According to PBEsol, In4P3As (No. 215) has a density ρ of 4.991 g/cm³, a nearest-neighbor distance averaged over all atoms of 2.561 angstrom, a lattice constant a of 5.931 angstrom and a mean As-site bond distance (CN = 4) of 2.610 angstrom.

According to PBEsol, AuAgLi2 (No. 225) has a density ρ of 9.093 g/cm³, a nearest-neighbor distance averaged over all atoms of 2.664 angstrom, a lattice constant a of 6.152 angstrom and a mean Li-site bond distance (CN = 8) of 2.664 angstrom.

According to PBEsol, Sn2SbAs (No. 123) has a density ρ of 6.962 g/cm³, a nearest-neighbor distance averaged over all atoms of 2.954 angstrom, a mean bond length at the As site for 6-fold coordination of 2.958 angstrom and a mean bond length at the Sb site for 6-fold coordination of 2.958 angstrom.

At the PBEsol level, rock-salt ScSb (No. 225) (-1% (110) biaxial strain) shows a density ρ of 5.734 g/cm³, a nearest-neighbor distance averaged over all atoms of 2.873 angstrom, a min. Sc–1NN distance of 2.873 angstrom, a distance from Sc to its farthest first-shell neighbor of 2.899 angstrom and a (110) out-of-plane strain of 0.794 %.

At the PBEsol level, Li8Se3S (No. 221) shows a density ρ of 2.658 g/cm³, a nearest-neighbor distance averaged over all atoms of 2.513 angstrom, a lattice constant a of 5.875 angstrom, a mean bond length at the S site for 8-fold coordination of 2.498 angstrom and a mean bond length at the Se site for 8-fold coordination of 2.560 angstrom.

According to PBEsol, VNbCS (R3m) has a density ρ of 6.314 g/cm³, a nearest-neighbor distance averaged over all atoms of 2.205 angstrom, a lattice constant a of 3.162 angstrom, a c-axis lattice parameter of 17.12 angstrom and a mean S-site bond distance (CN = 6) of 2.565 angstrom.

At the PBEsol level, rock-salt TiC (No. 225) (+0.8% (110) biaxial strain) shows a density ρ of 4.970 g/cm³, a nearest-neighbor distance averaged over all atoms of 2.150 angstrom, a min. Ti–1NN distance of 2.150 angstrom, a distance from Ti to its farthest first-shell neighbor of 2.164 angstrom and a (110) out-of-plane strain of -0.459 %. Experimentally, unstrained TiC (cubic, Fm-3m) has a density of 4.92 g/cm³ (theoretical).

According to PBEsol, Lu (No. 194) has a density ρ of 10.53 g/cm³, a nearest-neighbor distance averaged over all atoms of 3.338 angstrom, a lattice constant a of 3.449 angstrom, a c-axis lattice parameter of 5.358 angstrom and a mean Lu-site bond distance (CN = 12) of 3.393 angstrom. In the lab, Lu (P63/mmc) shows a density of 9.84 g/cm³ (hexagonal, 298 K) and a = 3.5, c = 5.56 Å (hcp, 298 K).

According to r2SCAN, Sc2PC2 (No. 139) has a density ρ of 3.784 g/cm³, a nearest-neighbor distance averaged over all atoms of 1.937 angstrom, a lattice constant a of 3.336 angstrom, a c-axis lattice parameter of 11.43 angstrom and a mean P-site bond distance (CN = 2) of 1.745 angstrom.

At the PBEsol level, Ni2AgIn (Fm-3m) shows a density ρ of 10.05 g/cm³, a nearest-neighbor distance averaged over all atoms of 2.633 angstrom, a lattice constant a of 6.080 angstrom and a mean In-site bond distance (CN = 8) of 2.633 angstrom.

At the PBEsol level, WMoCV (No. 156) shows a density ρ of 11.14 g/cm³, a nearest-neighbor distance averaged over all atoms of 2.316 angstrom, a lattice constant a of 2.804 angstrom, a c-axis lattice parameter of 7.501 angstrom and a mean V-site bond distance (CN = 6) of 2.804 angstrom.

At the r2SCAN level, CuZn (Fd-3m) shows a density ρ of 8.545 g/cm³, a nearest-neighbor distance averaged over all atoms of 2.534 angstrom, a lattice constant a of 5.852 angstrom and a mean Cu-site bond distance (CN = 8) of 2.534 angstrom. Experimentally, CuZn (zhanghengite, Pm-3m) has a density of 8.32 g/cm³ (calculated from X-ray cell).